Simulation summary

[rev-vdW-DF2] (CH3)2NNH2* on N/Ti-terminated TiN(100): shortest bond from adsorbate N to surface Ti = 2.47 Å, C-N bond length within the adsorbate = 1.47 Å, N-N bond length within the adsorbate = 1.46 Å